First-principles data

crystal; symmetry; system; functional; result
Ag7Cu2; P-1; (100) surface, 9.3 Å film; hybrid DFT (HSE06); D(E) averaged from about 0.2 eV below to about 0.2 eV above E_F 0.224 states/eV per atom
Ti-W-Co compound Ti4WCo3; P4/mmm, No. 123; (110) surface, 8.5 Å thick layer; hybrid DFT (HSE06); calculated band gap E_g 0.00 eV